BrCl₃N₄Zr₄, neutral Br-on-Cl antisite (Br_{Cl}) (site 2 of 2) in a sheet, 36-atom host supercell by DFT-PBE (remark: doubtful) => ionization potential (IP) 6.6 eV
PtS₂Se₂Zr (space group No. 6), two-dimensional crystal, number of layers: 2 by DFT (LDA) (remark: doubtful) => ionization potential (IP) 5.7 eV
LaAgOS (space group P4/nmm), (100) surface, 4.1 Å film by DFT-PBE => ionization potential (IP) 4.8 eV
CdI2-type MgI2 (space group P-3m1), sheet, 1 layer by HSE06@PBE => ionization potential (IP) 7.0 eV